* orthorhombic CsAlSeTe (Fmmm), uniaxially strained by +3% along [010], zero transverse strain: PET-MAD-S 1.6 (machine-learned potential) strain energy per atom 2.449 meV per atom, uniaxial tensile stress (negative in compression) 0.729 GPa
* orthorhombic ordered Sn₀.₅Ge₀.₅O₂ (Pmn2₁), (001)-plane biaxial strain: -2.4%: rigid-ion Morse (force field) strain energy per atom 15.74 meV per atom, average in-plane stress (tensile positive) -10.10 GPa